DFT results

compound  system  functional  remark  ΔE_r averaged over coverage from 0 to this value [eV]  mean differential reaction energy over the coverage step from 6.5 per nm² to this coverage [eV]
Ru(10-10) surface carrying 8.7 adsorbed fluorine atoms per nm², with no termination before adsorption  reaction 1/2 F2(g) → F(surface), 0.92 nm² cell  r2SCAN+rVV10  this method missed its lab check; its electronic state is in doubt; r2SCAN+rVV10's magnetism here may be an artefact  -3.39  -3.17